Calculated properties

ordered Sc$_{0.75}$Al$_{0.25}$N (space group R-3m) | PET-OMat-S (machine-learned potential) | C$_{44}$: 129.9 GPa
Sn2Si3 (space group Imm2) | PBE | K$_0$: 60 GPa
ordered SnS$_{1.25}$Se$_{0.75}$ (space group R3m), -1.6% biaxial strain in the (0001) plane | LDA | out-of-plane strain normal to (0001): 0.719 %
Ga1 Lu1 O4 Sr1 (space group I4mm) | MACE-MPA-0 (machine-learned potential) | atomic volume: 12.6 Å^3/atom